{"formula": "wurtzite GaN co-doped with Zn (16.7% of cation sites) and Ti (16.7% of cation sites)", "case": "no applied stress, one SQS realization with cell contents Ga32Zn8Ti8N48", "xc": "r2SCAN+rVV10", "density [g/cm³]": 5.702, "effective polar phonon frequency (perpendicular to c) [cm-1]": 533, "effective polar phonon frequency (along c) [cm-1]": 494}
{"formula": "the reaction cyclo[CCH(O)CHCHCH]* → CCHCHCHCHO* on Rh(211)", "xc": "harmonic transition-state theory on optB88-vdW//rev-vdW-DF2", "remark": "the same calculation in rev-vdW-DF2 missed its lab check on barriers", "log10 of the forward rate constant in s⁻¹ (200 °C)": 5.6, "log10 of the forward rate constant in s⁻¹ (300 °C)": 7.1, "log10 of the forward rate constant in s⁻¹ (400 °C)": 8.1, "log10 of the backward rate constant in s⁻¹ (300 °C)": -1.9}